With GGA-PBEsol, we obtain for ordered Ga$_{0.6}$Al$_{0.4}$As$_{0.4}$Sb$_{0.6}$ in I-4m2 (remark: doubtful: the gap is so narrow that the bands may be inverted) a hole effective mass (harmonic mean over directions) of 0.072 m₀.
With GGA-PBEsol, we obtain for AgTlMnTe2 in F222 a hole effective mass (harmonic mean over directions) of 0.404 m₀ and a largest single-site spin moment (m$_{max}$) of 3.907 Bohr magnetons.
With r²SCAN, we obtain for BaMgNH in P63mc (remark: doubtful) a hole effective mass (harmonic mean over directions) of 1.719 m₀.
With GGA-PBEsol, we obtain for chalcopyrite MgN$_{2}$Si a hole effective mass (harmonic mean over directions) of 1.420 m₀.
Calculations on BrPdS in C2/m with TASK (remark: doubtful) yield a hole effective mass (harmonic mean over directions) of 1.355 m₀.
Calculations on CsPo in Pbam (ε$_{biax}$ = +3% in the (001) plane, all other strains zero) with optB88-vdW yield a hole effective mass (harmonic mean over directions) of 0.643 m₀.
With GGA-PBEsol, we obtain for AsIn$_{2}$PS$_{6}$ in Pmmm a hole effective mass (harmonic mean over directions) of 0.701 m₀, a highest zone-center phonon frequency of the computed cell of 609.6 cm-1 and a total-energy difference E − E(ordered Imm2) of 0.691 meV atom⁻¹.
With SG4, we obtain for ordered Zr$_{0.25}$Ti$_{0.75}$O$_{2}$ in Pm (uniaxial strain ∥ [010]: +2.4%) a hole effective mass (harmonic mean over directions) of 1.558 m₀, a ΔE vs. the undeformed cell of 5.683 meV atom⁻¹ and an applied uniaxial stress (σ > 0 for tension) of 6.307 GPa.
Calculations on CsRbVF2Br4 in I-4m2 with r²SCAN yield a hole effective mass (harmonic mean over directions) of 4.248 m₀ and a largest single-site spin moment (m$_{max}$) of 0.983 Bohr magnetons.
Calculations on NaClF in I4/mmm with WC yield a hole effective mass (harmonic mean over directions) of 1.773 m₀.
Calculations on Ca$_{3}$O$_{6}$W in P2$_{1}$/c (uniaxial strain ∥ [100]: +1.2%) with MS2 (remark: doubtful) yield a hole effective mass (harmonic mean over directions) of 4.182 m₀.
With PBEsol+D3(BJ), we obtain for C$_{3}$H$_{6}$N$_{10}$O$_{3}$ in P1 (at a pressure of 6 GPa) a hole effective mass (harmonic mean over directions) of 1.752 m₀.
With GGA-PBEsol, we obtain for ordered Mg$_{0.5}$Hg$_{0.25}$Zn$_{0.25}$Se$_{0.75}$S$_{0.25}$ in Cm a hole effective mass (harmonic mean over directions) of 0.307 m₀.
Calculations on As$_{2}$Mg$_{2}$O$_{8}$Sr in R-3 with GGA-PBEsol yield a hole effective mass (harmonic mean over directions) of 2.804 m₀.
With DFT-LDA, we obtain for CdPbTe$_{2}$ in R3m a hole effective mass (harmonic mean over directions) of 0.386 m₀.
With HSE, we obtain for 3R-CuInO$_{2}$ ([0001], [11-20] shear strain component = +3.38%) (remark: doubtful) a hole effective mass (harmonic mean over directions) of 2.337 m₀.
With BEEF-vdW, we obtain for C2H6N4Se2 in P21/c (at 3 GPa) a hole effective mass (harmonic mean over directions) of 1.404 m₀.
With DFT-LDA, we obtain for Sr2OTe in P4/nmm (at 8 GPa) a hole effective mass (harmonic mean over directions) of 0.545 m₀ and a median optical excitation energy of 5.628 eV.
Calculations on Br$_{2}$PdS$_{6}$ in P-1 (uniaxial strain ∥ [001]: -1%) with r2SCAN+rVV10 (remark: doubtful) yield a hole effective mass (harmonic mean over directions) of 1.272 m₀.
With GGA-PBEsol, we obtain for Ge$_{5}$SrTe$_{6}$ in C2/m (remark: doubtful) a hole effective mass (harmonic mean over directions) of 0.109 m₀.
Calculations on AlCu$_{2}$ScSe$_{4}$ in I-42m with GGA-PBEsol (remark: doubtful) yield a hole effective mass (harmonic mean over directions) of 0.843 m₀.
Calculations on vacancy-ordered double perovskite Rb2SeBr6 in Fm-3m (+2.4% uniaxial strain along [111], other dimensions held) with TASK yield a hole effective mass (harmonic mean over directions) of 2.360 m₀.
With r²SCAN, we obtain for AsCs$_{3}$S$_{4}$ in I-43m a hole effective mass (harmonic mean over directions) of 2.607 m₀.
Calculations on 1T-HfSe2 in P-3m1 (+4.5% uniaxial strain along [1-100], other dimensions held) with r2SCAN+D3(BJ) yield a hole effective mass (harmonic mean over directions) of 0.606 m₀ and an applied uniaxial stress (σ > 0 for tension) of 5.186 GPa.
With r²SCAN, we obtain for IrNaS$_{2}$ in P-3m1 a hole effective mass (harmonic mean over directions) of 0.914 m₀, an isotropic shear modulus μ (Hill approximation) of 44.67 GPa, a Young's modulus E in the Hill approximation of 113.1 GPa, a C$_{11}$ of 187.4 GPa and a C$_{12}$ of 62.42 GPa.
With GGA-PBEsol, we obtain for InO$_{7}$ScSi$_{2}$ in Imma (biaxially strained by -3% in the (001) plane) (remark: doubtful) a hole effective mass (harmonic mean over directions) of 1.433 m₀.
With r²SCAN, we obtain for Al$_{6}$InP$_{7}$ in R3m (uniaxial strain ∥ [11-20]: +1%) a hole effective mass (harmonic mean over directions) of 0.429 m₀, a ΔE vs. the undeformed cell of 0.838 meV atom⁻¹ and an applied uniaxial stress (σ > 0 for tension) of 1.271 GPa.
With MGGAC, we obtain for CsNaTlBi in R3m a hole effective mass (harmonic mean over directions) of 0.448 m₀.
With TASK, we obtain for ordered Ga$_{0.2}$Al$_{0.8}$As$_{0.2}$Sb$_{0.8}$ in Imm2 (at a pressure of 1 GPa) a hole effective mass (harmonic mean over directions) of 0.225 m₀.
With GGA-PBEsol, we obtain for RbBiCl6 in R-3m (remark: doubtful) a hole effective mass (harmonic mean over directions) of 1.675 m₀.
Calculations on CCuN in R3m with r2SCAN+rVV10 yield a hole effective mass (harmonic mean over directions) of 2.157 m₀.
Calculations on B$_{4}$CCl$_{6}$O in R3m ([11-20], [0001] shear strain component = +4.5%) with HSE06+D3 (remark: doubtful) yield a hole effective mass (harmonic mean over directions) of 4.209 m₀.